Computed values

LDA (SIESTA, on a learned potential's structure, single-ζ) gives a (21-30) GB in Ru interstitially doped with O at positions 1 and 2 an area-specific resistance of 0.6888 fΩ m².

LDA (CP2K, unrelaxed, basis: double-ζ polarised) predicts that the Σ17(410) Cu GB with S_Cu at the loose site has an area-specific resistance of 0.5447 fΩ m².

r2SCAN (our DFT code, on a learned potential's structure) predicts that a (21-30) grain boundary in Ru, second form, with its roomy atom taken out has an area-specific resistance of 0.8666 fΩ m².

LDA (SIESTA, on a learned potential's structure, single-ζ) predicts that a Σ9(221) grain boundary in Mo with S in hole 1 and S for its tight atom has an area-specific resistance of 1.164 fΩ m².

LDA (SIESTA, on a learned potential's structure, single-ζ) predicts that the Ru grain boundary on (10-12) with interstitial hole 1 occupied by S has an area-specific resistance of 0.8956 fΩ m².

r2SCAN (CP2K, on a learned potential's structure) gives a Σ7(123) grain boundary in Mo with C in hole 1 an area-specific resistance of 0.849 fΩ m².